Computed values

Within hybrid DFT (HSE06), the magnesium lanthanum cobalt carbide MgLa2CoC (P4/mmm) is found to have a formation energy of 0.00 eV/atom.

Within MACE-MPA-0 (machine-learned potential), the Pd-Cd compound Pd6Cd (R-3) is found to have a lowest optical phonon at the zone centre (negative if imaginary) of 40.77 cm⁻¹.

Within HSE06+D3, Sn4GeS4Se6 (P3m1) (+3.6% uniaxial strain along [0001]) is found to have a calculated band gap of 0.56 eV.

the bismuth tantalum oxide BiTaO4 (C2/m) was studied in r2SCAN+D3(BJ), where its calculated band gap equals 1.92 eV. As measured, BiTaO4 (phase not stated) has a band gap of 2.7 eV.